one HF molecule on free-standing monolayer hexagonal BN with a 13-atom nanopore (the three rings meeting at one B) whose 9 rim atoms each bear a single H; HSE06-D3(BJ) on r²SCAN+rVV10 geometries (remark: r2SCAN+rVV10 missed its lab check on the few such cases measured; partly strain, at r2SCAN+rVV10's lattice constant); permeation barrier from the physisorbed state: 0.162 eV